Na3PuBr6 (space group R3) by r2SCAN+U => calculated smallest direct band-gap energy E_g,dir 2.02 eV, calculated energy gap including spin-orbit interaction 1.86 eV